We ran r2SCAN+rVV10 on amorphous zirconium hafnium lanthanum oxynitride (Zr₀.₅₈Hf₀.₂₇La₀.₁₅O₁.₂₁₆N₀.₄₇₃) (remark: a learned potential made the glass) and found that its harmonic cV at 500 K is 0.408 J g⁻¹ K⁻¹ and its harmonic cV at 600 K is 0.421 J g⁻¹ K⁻¹.
When a-Sn₀.₇₇In₀.₁₇Al₀.₀₆Ox is calculated with r2SCAN+rVV10 (remark: a learned potential made the glass), the dens. is 6.437 g/cc, the Young's modulus E is 121.259 GPa, the mean coordination of the cations is 5.805, the mean bond distance is 2.072 angstrom and the E_form is -1.812 eV atom⁻¹.
We ran r2SCAN+rVV10 on amorphous Hf70Y30 oxide (remark: a learned potential made the glass) and found that its harmonic cV at 100 K is 0.130 J g⁻¹ K⁻¹, its harmonic cV at 150 K is 0.193 J g⁻¹ K⁻¹, its harmonic cV at 200 K is 0.241 J g⁻¹ K⁻¹, its harmonic cV at 250 K is 0.277 J g⁻¹ K⁻¹, its harmonic cV at 300 K is 0.303 J g⁻¹ K⁻¹ and its harmonic cV at 400 K is 0.335 J g⁻¹ K⁻¹.
We ran HSE06 on oxygen-site carbon (CO) in amorphous zirconium-aluminum-oxygen (18.2 at.% Zr, 18.2 at.% Al and 63.6 at.% O) (remark: this method missed its lab check; a learned potential made the glass) and found that its 1σ site-to-site variation in the vertical trap level above EV, charge state change -2 to -1 is 0.56 eV.